Crystal & Space group & System & Functional & Remark & E_vac − E_CBM [eV] \\
\hline
(0 1 0)-oriented monoclinic InAl4PAs4 surface & #8 & film 8.1 angstroms in thickness & LAK & - & 3.92 \\
(1 0 0)-oriented tetragonal Cs4RuO4 surface & #87 & film 17.0 angstroms in thickness & DFT (r2SCAN) & not the ground state & 0.87 \\
(0 1 0)-oriented orthorhombic In3Al2As4Sb surface & #44 & film 4.3 angstroms in thickness & DFT (PBEsol) & - & 3.70 \\
(11-20)-oriented trigonal PbVAsO6 surface & #149 & film 5.0 angstroms in thickness & DFT (PBEsol) & - & 5.34 \\